Computed values

## trigonal Zn3Cd3S2Te4 (P3m1)
rSCAN results
computed direct band gap: 0.429 eV